First-principles data

compound  case  functional  remark  result
a-HfF$_{4}$  ligand transfer F* + B(CH3)3 → CH3* + BF(CH3)2, which hands CH3 to a top Hf atom (originally bonded to 6 F), simulation cell with a 1.39 nm² cross-section parallel to the surface  r2SCAN+rVV10  one site of one small amorphous model  Bader atomic charge of the reacting fluorine atom in the transition-state structure -0.84 e; Bader atomic charge of the reacting hafnium atom in the transition-state structure 2.77 e; Bader atomic charge of the reacting boron atom in the transition-state structure 2.14 e; Bader atomic charge of the reacting carbon atom in the transition-state structure -0.52 e
YF$_{3}$ (010)  ligand transfer F* + AlCl(CH3)2 → Cl* + AlF(CH3)2, which hands Cl to a top Y atom (originally bonded to 8 F), simulation cell with a 1.66 nm² cross-section parallel to the surface  r2SCAN+rVV10  -  Bader atomic charge of the reacting fluorine atom in the transition-state structure -0.88 e; Bader atomic charge of the reacting aluminum atom in the transition-state structure 2.43 e; Bader atomic charge of the reacting chlorine atom in the transition-state structure -0.77 e
ZnF$_{2}$ (110)  ligand transfer F* + HCOOH → HCOO* + HF, which hands HCOO to a top Zn atom (originally bonded to 5 F), simulation cell with a 1.65 nm² cross-section parallel to the surface  r2SCAN+rVV10  -  Bader atomic charge of the reacting fluorine atom in the transition-state structure -0.76 e; Bader atomic charge of the reacting hydrogen atom in the transition-state structure 0.69 e
InF$_{3}$ (01$\bar{1}$2)  ligand transfer F* + AlCl(CH3)2 → CH3* + AlFCl(CH3), which hands CH3 to a top In atom (originally bonded to 6 F; already with 2 CH3 in place of as many F), simulation cell with a 1.17 nm² cross-section parallel to the surface  r2SCAN+rVV10  other bonds change too  Bader atomic charge of the reacting fluorine atom in the transition-state structure -0.88 e; Bader atomic charge of the reacting aluminum atom in the transition-state structure 2.44 e; Bader atomic charge of the reacting carbon atom in the transition-state structure -0.43 e
Ru(10$\bar{1}$0) with 4.4×10¹⁴ cm⁻² F adsorbed on the terrace  etch step *RuO + *F → RuOF(g) (the Ru is an adatom, and takes F from the terrace), simulation cell with a 0.92 nm² cross-section parallel to the surface  r2SCAN+rVV10  its electronic state is in doubt; r2SCAN+rVV10's magnetism here may be an artefact; the saddle may be that of another motion  Bader atomic charge of the reacting fluorine atom in the transition-state structure -0.61 e
Ti-terminated TiN(111) slab, bare  etch step HF(g) → F (on 3 Ti) + H (on 3 Ti) (HF breaking its H-F bond), simulation cell with a 0.93 nm² cross-section parallel to the surface  r2SCAN+rVV10  its electronic state is in doubt; r2SCAN+rVV10's magnetism here may be an artefact  Bader atomic charge of the reacting fluorine atom in the transition-state structure -0.76 e; Bader atomic charge of the reacting hydrogen atom in the transition-state structure 0.21 e